Simulation summary

clean RuAl(110) surface, O atom (bonded to W, and to Al and Ru of the surface) of intact adsorbed WOCl4, surface coverage 1.00 nm⁻² | r2SCAN+rVV10 (remark: at best metastable, as a reacted form is lower) | d(O–W): 1.80 Å | d(O–Al_surf): 1.99 Å | d(O–Ru_surf): 2.28 Å | vertical offset Δz from the highest non-H atom of the pre-adsorption surface: 1.6 Å